First-principles data

Compound  Case  Theory  Remark  Stable charge with the Fermi level at the VBM of orthorhombic HfO2 [e]  Stable charge with the Fermi level at the CBM of orthorhombic HfO2 [e]
complex of one oxygen vacancy and 2 hydrogen atoms near the interface of orthorhombic-phase HfO2(100) on amorphous SiO2  located 0.7 Å inside the orthorhombic HfO2 layer from interface 1  TASK  one site in one model; shallow levels aren't counted; the passivant doesn't stay bonded at the defect; a charge that is stable in HSE06 wasn't tried in r2SCAN; its depth differs with its charge  4  -1